Computed values

formula	space group	theory	C11 [GPa]	C12 [GPa]	C13 [GPa]	C33 [GPa]	C44 [GPa]	C15 [GPa]
trigonal BiSbTeO6	P-31c, #163	r²SCAN	209	162	94.4	132	57.6	-2.3